MgSO in R3m
functional: MACE-MPA-0 (machine-learned potential)
atomic volume: 14.4 Å3/atom

NbSe2 (niobium selenide), two-dimensional crystal, two monolayers stacked with a 180° twist, selenium above niobium
functional: DFT-LDA
density of states within about 0.2 eV of the Fermi energy: 0.897 states/eV per atom

S1 Se1 Zr1, two-dimensional crystal, 2L, parallel, top-layer S over bottom-layer Se
functional: PBE+D3(BJ)
interlayer binding energy Eb of the two sheets: 0.274 J m⁻²

WS2 (tungsten sulfide), two-dimensional crystal, 2L, parallel, top-layer S over bottom-layer W
functional: PBE+D3(BJ)
interlayer binding energy Eb of the two sheets: 0.525 J m⁻²